{"formula": "indium sulfide (InS)", "sg": "C2/m, no. 12", "xc": "optB88-vdW", "lowest q = 0 optical phonon frequency ν_opt (minus sign if imaginary) [cm⁻¹]": 60.80}